First-principles data

Q: What does r²SCAN give for the (110) surface of RhAg3Zn4 in P4/mmm (4.3 Å film)?
A: The vacuum work function is 4.4 eV.

Task: estimate the PBEsol result for a (010)-oriented surface of orthorhombic PuCoC2 in Amm2, orthorhombic (9.0 Å film) (remark: doubtful).
Answer: vacuum work function 4.0 eV

Q: What does HISS give for a (100)-oriented surface of tetragonal Co3Pd in I4/mmm, tetragonal (3.6 Å film) (remark: doubtful: the result may owe much to the strain of another method's geometry)?
A: The vacuum work function is 4.5 eV.

Q: What does SG4 give for a (110)-oriented surface of tetragonal Hf2TaAu in P4/mmm, tetragonal (7.1 Å film)?
A: The vacuum work function is 4.1 eV.

Task: estimate the r²SCAN result for a (110)-oriented surface of cubic MnRuNiGa in F-43m, cubic (6.2 Å film).
Answer: vacuum work function 4.5 eV

Task: estimate the HSE06 result for a (100)-oriented surface of monoclinic Ca2Pd6Sb in C2/m, monoclinic (4.7 Å film).
Answer: vacuum work function 3.9 eV

Task: estimate the r²SCAN result for a (101)-oriented surface of tetragonal Zr4PtGa in P4/mcc, tetragonal (4.2 Å film).
Answer: vacuum work function 3.7 eV

Q: What does r2SCAN+rVV10 give for the (001) surface of ScTiNi in Pnma (7.3 Å film)?
A: The vacuum work function is 3.0 eV.

Task: estimate the PBEsol result for the (001) surface of PdHg in P213 (10.4 Å film).
Answer: vacuum work function 4.7 eV

Q: What does vdW-DF3-opt2 give for a (010)-oriented film of ScPdAu4 (about 9 Å thick (on the ordered crystal's own axes))?
A: The vacuum work function is 5.2 eV.

Task: estimate the PBEsol result for a (100)-oriented surface of tetragonal SrCoNiP2 in I-4m2, tetragonal (5.7 Å film).
Answer: vacuum work function 3.8 eV

Task: estimate the LDA result for the (110) surface of MnFeAl2 in Fm-3m (4.1 Å film).
Answer: vacuum work function 4.6 eV

Task: estimate the HSE06 result for a (110) film of GdCu (about 12 Å thick, with In for the outermost Cu).
Answer: vacuum work function 3.5 eV

Q: What does r²SCAN give for a (001)-oriented surface of orthorhombic EuNiSi2 in Cmcm, orthorhombic (6.0 Å film) (remark: not the ground state)?
A: The vacuum work function is 3.8 eV.

Task: estimate the SCAN+rVV10 result for a (001)-oriented surface of orthorhombic Ta2WGe6 in C222, orthorhombic (6.7 Å film).
Answer: vacuum work function 4.4 eV

Task: estimate the r2SCAN+D3(BJ)-ATM+SOC result for a (11-20)-oriented surface of rhombohedral Ta2AlC in R3m, rhombohedral (9.2 Å film).
Answer: vacuum work function 3.7 eV

Task: estimate the HSE06 result for a (100)-oriented film of Nb4SiBi2 (about 10 Å thick (on the ordered crystal's own axes), with Ti for the outermost Nb).
Answer: vacuum work function 4.3 eV

Task: estimate the r2SCAN+rVV10 result for a (10-10)-oriented surface of trigonal PdNi2 in P-3m1, trigonal (9.0 Å film).
Answer: vacuum work function 4.7 eV

Task: estimate the WC result for a (110)-oriented surface of orthorhombic BaHg2 in Imma, orthorhombic (6.5 Å film).
Answer: vacuum work function 1.5 eV

Task: estimate the SOGGA result for a (110)-oriented surface of tetragonal MnFePtNi3 in P4mm, tetragonal (7.4 Å film).
Answer: vacuum work function 4.7 eV

Task: estimate the PBEsol result for the (11-20) surface of YNi2Cu in R-3m (6.1 Å film).
Answer: vacuum work function 4.2 eV

Task: estimate the MVS result for a (100)-oriented surface of orthorhombic Mg2LaPd in Cmcm, orthorhombic (10.7 Å film).
Answer: vacuum work function 3.2 eV

Q: What does HSE06 give for a (001)-oriented surface of monoclinic La2Ni3Si2 in C2/m, monoclinic (11.9 Å film)?
A: The vacuum work function is 3.6 eV.

Q: What does r²SCAN give for the (001) surface of Ag4Cu3 in C2/m (22.6 Å film)?
A: The vacuum work function is 4.2 eV.

Task: estimate the r2SCAN+rVV10 result for a (100)-oriented surface of monoclinic TaNi4Ga in C2/m, monoclinic (8.5 Å film).
Answer: vacuum work function 4.8 eV

Q: What does r²SCAN give for a (11-20)-oriented surface of trigonal Ni2In3 in P-3m1, trigonal (4.4 Å film) (remark: doubtful: the k-mesh, or the interpolation on it, may be too coarse)?
A: The vacuum work function is 4.3 eV.

Task: estimate the HISS result for a (101)-oriented surface of tetragonal Pt2Ni3Al5 in P4/mmm, tetragonal (11.6 Å film).
Answer: vacuum work function 4.4 eV

Task: estimate the HSEsol result for a (11-20)-oriented surface of rhombohedral VTlF2 in R-3m, rhombohedral (9.8 Å film) (remark: doubtful: this k-mesh is coarse for a metal).
Answer: vacuum work function 2.6 eV

Task: estimate the r²SCAN result for a (100)-oriented surface of orthorhombic WRuO4 in Cmmm, orthorhombic (10.2 Å film).
Answer: vacuum work function 5.7 eV

Task: estimate the PBEsol result for a (001)-oriented surface of cubic BaPdSi in P2_13, cubic (13.3 Å film).
Answer: vacuum work function 3.0 eV

Q: What does r²SCAN give for a (100)-oriented film of Pt4Ni4Ga (about 8 Å thick (on the ordered crystal's own axes), with Co for the outermost Ni)?
A: The vacuum work function is 4.7 eV.

Q: What does HISS give for a (101)-oriented film of Sr2Ag2In (about 9 Å thick (on the ordered crystal's own axes), with Ca for the outermost Sr)?
A: The vacuum work function is 3.0 eV.